DFT results

| Compound | Space group | System | Theory | Density of electronic states g(E) within roughly 0.4 eV on either side of the Fermi level [states/eV per atom] |
|---|---|---|---|---|
| A15 Mo3Al | Pm-3n | Bi substituting for Mo, 4.17% Bi | r²SCAN | 0.516 |
| Sc2Pt4SiGe | Amm2 | - | rVV10 | 0.315 |